Computed values

a free-standing (001) film of 6 cation layers cut from monoclinic (P21/c) HfO2, with 1 × (O replaced by NH) on each face per 26 Å² cell
functional: LDA on r²SCAN+rVV10 geometries
remark: not checked against measurements
surface energy σ (mean of both faces, relative to the crystal and free NH3 and H2O at 0 K): 2.58 J/m^2
total energy referenced to the monoclinic (P21/c) bulk crystal and isolated NH₃ and H₂O at T = 0 K: 706.5 meV per cation
reaction energy ΔE per replacement of O with NH on the pristine film, consuming NH₃ and releasing H₂O (negative if favourable): 0.967 eV

(100)-cut slab of θ-Al₂O₃ (C2/m) with 6 cationic layers and vacuum on both sides, indexed on a 11.8 × 2.9 × 5.6 Å cell, 2×1 cell, with 1 × (O added as a peroxide) on each face per 33 Å² cell
functional: one-shot HSE06 on r²SCAN+rVV10 orbitals and geometries
remark: not checked against measurements
surface energy σ (mean of both faces, relative to the crystal and free O2 at 0 K): 1.29 J/m^2
E − E(bulk R-3c corundum + free O₂) at 0 K: 263.9 meV per cation
energy of the crystal that it was cut from relative to the bulk α (corundum, R-3c) phase: 45.1 meV per cation
reaction energy per O added to the bare film as a peroxide from O₂ (negative if favourable): 1.251 eV
change in ionization potential relative to the bare film (from the bulk VBM, averaged over both surfaces): 0.34 eV

m-Hf₀.₅Zr₀.₅O₂ (001) slab in vacuum (P21/c, 2 cation layers), Hf and Zr in alternate planes, bare
functional: r²SCAN on r²SCAN+rVV10 geometries
remark: not checked against measurements; it may have no barrier to the lower form; only metastable
surface energy σ (mean of both faces): 1.90 J/m^2
total energy relative to the bulk m-phase (P21/c): 1575.5 meV per cation
abs. face-to-face vacuum-level offset: 0.10 eV

slab model of the orthorhombic Pca21 ZrO₂ (100) surface (free-standing, 6 cation layers), polar axis c, at -1.5% biaxial strain, bare
functional: r²SCAN on r²SCAN+rVV10 geometries
remark: not checked against measurements
surface energy σ (mean of both faces, relative to the equally strained crystal): 1.53 J/m^2
relative energy (unstrained monoclinic P21/c bulk taken as zero): 473.7 meV per cation
energy of the equally strained parent crystal relative to the unstrained bulk monoclinic (P21/c) phase: 76.2 meV per cation
abs. face-to-face vacuum-level offset: 0.00 eV

(001)-oriented freestanding β-Ga₂O₃ (C2/m) film 6 cation layers thick, indexed on a 12.2 × 3.0 × 5.8 Å cell, at +2% biaxial strain, bare
functional: LDA on r²SCAN+rVV10 geometries
remark: not checked against measurements
surface energy σ (mean of both faces, relative to the equally strained crystal): 1.54 J/m^2
energy relative to the bulk β (C2/m) phase without strain: 349.8 meV per cation
energy of the equally strained crystal that it was cut from relative to the bulk β (C2/m) phase without strain: 39.4 meV per cation
abs. face-to-face vacuum-level offset: 0.01 eV

(213) Al₃Nb surface (#139), outer planes as cut: Nb/Al/Al/Al at depths of 0.0/0.4/0.7/1.1 Å, axes: 3.8 × 3.8 × 8.6 Å
functional: rev-vdW-DF2
remark: not checked against measurements
surface energy σ (at mid-range chemical potentials): 2.59 J/m^2
surface energy σ (Al-poor limit): 2.45 J/m^2
surface energy σ (Al-rich limit): 2.73 J/m^2

MoSi₂, (1 1 -1) face, C11b structure, unreconstructed, vicinal to (110), second lowest-energy edge termination in PBEsol at midway chemical potentials, whose least coordinated atom is Si with 5 neighbours, stoichiometric
functional: PBEsol
remark: not checked against measurements
surface energy σ: 2.67 J/m^2

free-standing (001)-cut membrane of rutile-structured TiO₂ (P42/mnm) comprising 10 cationic layers, 2×2 cell, with 4 HCl taken up on each face per 84 Å² cell
functional: one-shot HSE06 on r²SCAN+rVV10 orbitals and geometries
remark: not checked against measurements
surface energy σ (mean of both faces, relative to the crystal and free HCl at 0 K): 0.14 J/m^2
[E(slab + n HCl) − E(bare slab) − n E(HCl)]/n: -1.535 eV

(110) CoSi₂ surface (#225)
functional: rev-vdW-DF2
remark: not checked against measurements
surface energy σ: 1.90 J/m^2

(201) AlCu surface (#12), outer planes as cut: Cu2/Cu/AlCu/Al at depths of 0.0/0.1/0.7/0.8 Å, axes: 12.1 × 4.1 × 6.9 Å
functional: optB88-vdW//rev-vdW-DF2
remark: not checked against measurements
surface energy σ (at mid-range chemical potentials): 1.79 J/m^2

(113) TiSi₂ surface (#70), outer planes as cut: Si/Si/Ti/Ti at depths of 0.0/0.6/0.8/1.4 Å, axes: 4.8 × 8.3 × 8.5 Å
functional: RPBE//rev-vdW-DF2
remark: not checked against measurements
surface energy σ: 1.84 J/m^2

free-standing rock-salt (Fm-3m) ZnO(100) slab with 4 cation layers, bare
functional: PBEsol on r²SCAN+rVV10 geometries
remark: not checked against measurements
surface energy σ (mean of both faces): 0.74 J/m^2
formation energy E_f with respect to bulk wurtzite (P63mc): 435.9 meV per cation
energy of the crystal that it was cut from relative to the bulk wurtzite (P63mc) phase: 226.5 meV per cation
abs. face-to-face vacuum-level offset: 0.00 eV

(001) TiSi surface (#62), outer planes as cut: Si/Ti/Ti/Si at depths of 0.0/0.1/1.4/1.5 Å, axes: 6.5 × 3.6 × 5.0 Å
functional: r²SCAN+rVV10//rev-vdW-DF2
remark: not checked against measurements
surface energy σ: 2.70 J/m^2